Calculated properties

1. KTiOTe (Pmm2): LAK electronic DOS in a window of about ±0.2 eV centered on the Fermi energy 0.175 states/eV per atom, average v_F 2.114 10⁵ m/s, near-E_F spin polarization 52.61 %, largest on-site spin moment 0.919 μB
2. RuCoNi2Al4 (R-3m), +1.6% biaxial strain in the (0001) plane, other dimensions held: DFT-PBE electronic DOS in a window of about ±0.2 eV centered on the Fermi energy 0.457 states/eV per atom, near-E_F spin polarization 10.34 %, largest on-site spin moment 0.819 μB, elastic strain energy 7.568 meV per atom, ⟨σ_∥⟩ (tension positive) 6.145 GPa
3. Li₂MnCoP₂ (P4̄m2), ε_biax = -1% in the (001) plane: DFT-PBE electronic DOS in a window of about ±0.2 eV centered on the Fermi energy 0.560 states/eV per atom, elastic strain energy 1.569 meV per atom, ⟨σ_∥⟩ (tension positive) -1.926 GPa
4. Li4Au2GaPb (R3m), -2% biaxial strain in the (10-10) plane: DFT-PBE electronic DOS in a window of about ±0.2 eV centered on the Fermi energy 0.286 states/eV per atom, elastic strain energy 3.740 meV per atom, ⟨σ_∥⟩ (tension positive) -1.633 GPa
5. SnBi (Pm-3m): DFT-r2SCAN (remark: doubtful) electronic DOS in a window of about ±0.2 eV centered on the Fermi energy 0.564 states/eV per atom
6. zirconium ditelluride (P3̄m1): PBE+D3(BJ) electronic DOS in a window of about ±0.2 eV centered on the Fermi energy 0.336 states/eV per atom, average v_F 5.309 10⁵ m/s, isotropic shear modulus μ (Hill approximation) 25.68 GPa, polycrystalline Young's modulus (Hill) 61.50 GPa, elastic stiffness coefficient c11 74.86 GPa, elastic stiffness coefficient c12 14.54 GPa
7. molybdenum mononitride (P6₃/mmc), ε_biax = +1% in the (0001) plane: DFT-PBE electronic DOS in a window of about ±0.2 eV centered on the Fermi energy 0.414 states/eV per atom, elastic strain energy 4.152 meV per atom, ⟨σ_∥⟩ (tension positive) 6.769 GPa
8. Ti₂Ta₃C₅ (C2/m): DFT-PBE electronic DOS in a window of about ±0.2 eV centered on the Fermi energy 0.308 states/eV per atom
9. CdPt₇ (Fm3̄m), with the lattice vectors of GaPt₇: DFT-PBEsol (remark: doubtful) electronic DOS in a window of about ±0.2 eV centered on the Fermi energy 1.039 states/eV per atom
10. ordered Hf₀.₅Ti₀.₅N (P4/mmm): WC electronic DOS in a window of about ±0.2 eV centered on the Fermi energy 0.392 states/eV per atom, average v_F 7.658 10⁵ m/s
11. rutile vanadium dioxide: DFT-PBEsol electronic DOS in a window of about ±0.2 eV centered on the Fermi energy 0.503 states/eV per atom, near-E_F spin polarization 82.97 %
12. V₃Mn₃Sn₂ (P6̄m2): DFT-PBEsol electronic DOS in a window of about ±0.2 eV centered on the Fermi energy 0.914 states/eV per atom, near-E_F spin polarization 11.32 %, largest on-site spin moment 1.524 μB
13. Zr₃NiSi₄ (Pm), with the lattice vectors of Ti₃NiSi₄: AM05 electronic DOS in a window of about ±0.2 eV centered on the Fermi energy 0.474 states/eV per atom
14. Pb₂Si₃C₃Sn₂ (R3m), pressure: 8 GPa: DFT-PBEsol electronic DOS in a window of about ±0.2 eV centered on the Fermi energy 0.263 states/eV per atom
15. Nb₂CoInS₂ (Pm): SCAN electronic DOS in a window of about ±0.2 eV centered on the Fermi energy 0.485 states/eV per atom
16. AgW₂O₆ (Fm3̄m): DFT-PBE electronic DOS in a window of about ±0.2 eV centered on the Fermi energy 0.156 states/eV per atom
17. ordered Hf₀.₅Zr₀.₅C (R3̄m), ε_biax = -2% in the (0001) plane: DFT (LDA) electronic DOS in a window of about ±0.2 eV centered on the Fermi energy 0.149 states/eV per atom, elastic strain energy 17.68 meV per atom, ⟨σ_∥⟩ (tension positive) -11.55 GPa
18. hcp zinc, pressure: 15 GPa: DFT-r2SCAN electronic DOS in a window of about ±0.2 eV centered on the Fermi energy 0.164 states/eV per atom, average v_F 12.82 10⁵ m/s
19. Pb2ZrTaO6 (P4/mmm), -2.25% biaxial strain in the (001) plane: DFT-r2SCAN electronic DOS in a window of about ±0.2 eV centered on the Fermi energy 0.427 states/eV per atom, elastic strain energy 18.44 meV per atom, ⟨σ_∥⟩ (tension positive) -9.559 GPa
20. CsCl-type ZrRu: rSCAN electronic DOS in a window of about ±0.2 eV centered on the Fermi energy 0.260 states/eV per atom, average v_F 6.671 10⁵ m/s, ħω_p (directional average) 4.767 eV, directionally averaged resistivity–mean free path product 17.40 10⁻¹⁶ Ω m²
21. InSbSeTe₂ (Imm2), (001) in-plane biaxial strain of +2.4%, no out-of-plane cell relaxation: LAK electronic DOS in a window of about ±0.2 eV centered on the Fermi energy 0.386 states/eV per atom
22. tantalum phosphide (P6̄m2), with the lattice vectors of MoP: DFT-PBE electronic DOS in a window of about ±0.2 eV centered on the Fermi energy 0.157 states/eV per atom
23. TaMoCo₄ (F4̄3m): DFT-r2SCAN electronic DOS in a window of about ±0.2 eV centered on the Fermi energy 1.650 states/eV per atom
24. BAlAsSb (Pmm2): WC (remark: doubtful) electronic DOS in a window of about ±0.2 eV centered on the Fermi energy 0.073 states/eV per atom